Simulation summary

monoclinic HfO2 (P21/c), C on O's site next to Si on Hf's site, charge +4, at a 3-fold site of O, C1 symmetry, local vibrational mode: the 3rd highest of 3 | r2SCAN meta-GGA (remark: its lab check passed, but had no case like this; may lie within the host's longitudinal optical band) | isotope shift of the harmonic wavenumber (¹³C in place of ¹²C at the defect's C): -5.1 cm-1 | isotope shift of the harmonic wavenumber (³⁰Si in place of ²⁸Si at the defect's Si): -5.1 cm-1
4H-silicon carbide (P6<sub>3</sub>mc), silicon-oxygen pair (Si<sub>C</sub>–O<sub>i</sub>), 4H polytype, charge 0, C1 symmetry, local vibrational mode: the 3rd highest of 3 found about its light atoms, an asymmetric Si-Si-Si stretch, in a phonon gap | r2SCAN meta-GGA (remark: its lab check passed, but had no case like this; the structure changed as it relaxed) | isotope shift of the harmonic wavenumber (¹⁸O in place of ¹⁶O at the defect's O): -3.9 cm-1 | isotope shift of the harmonic wavenumber (³⁰Si in place of ²⁸Si at the defect's Si): -7.2 cm-1
diamond cubic silicon (Fd-3m), tellurium-oxygen pair (Te<sub>Si</sub>–O<sub>i</sub>), charge +2, C1 but nearly Cs symmetry, local vibrational mode: the 2nd highest of 2, mostly of atoms other than the defect's O | r2SCAN meta-GGA | isotope shift of the harmonic wavenumber (¹⁸O in place of ¹⁶O at the defect's O): -1.4 cm-1